* Sr3Si4 (space group Immm), (001) surface: DFT (r2SCAN) electron work function 1.92 eV
* D019 Co3W (space group P6_3/mmc), (10-11) facet: DFT (r2SCAN) electron work function 4.67 eV
* tetragonal HfNTa (space group P4/nmm), (1 1 0) facet: DFT (r2SCAN) electron work function 3.86 eV
* orthorhombic C2HfZr2 (space group Fddd), (0 1 2) facet: DFT (r2SCAN) electron work function 3.14 eV
* Zr4PtGa (space group P4/mcc), (310) surface: DFT (r2SCAN) electron work function 3.71 eV
* orthorhombic GaSi3Ti2 (space group Amm2), (1 1 0) facet: DFT (r2SCAN) electron work function 4.21 eV
* monoclinic Ge2Pd5Tb2 (space group C2/m), (2 0 -1) facet: DFT (r2SCAN) electron work function 3.74 eV
* La2Pd3Ga2 (space group Cmcm), (112) surface: DFT (r2SCAN) electron work function 3.38 eV
* orthorhombic Ba3Bi2Pd (space group Pnma), (1 0 1) facet: r2SCAN+rVV10 electron work function 2.26 eV
* Ti2AuAl (space group I4/mmm), (112) surface: DFT (r2SCAN) electron work function 4.39 eV
* Ti2Ge3 (space group Cmce), (111) surface: DFT (r2SCAN) electron work function 4.49 eV
* orthorhombic MoPt2 (space group Immm), (1 1 0) facet: DFT (r2SCAN) electron work function 5.24 eV
* cubic HgOSr3 (space group Pm-3m), (3 1 0) facet: r2SCAN+rVV10 electron work function 2.75 eV
* rhombohedral Fe8Ga (space group R-3), (01-12) facet: DFT (r2SCAN) electron work function 4.14 eV
* V6CoRh (space group Pm-3), (211) surface: DFT (r2SCAN) electron work function 4.01 eV
* monoclinic Ba8IrO2 (space group C2/m), (0 1 0) facet: r2SCAN+rVV10 electron work function 2.31 eV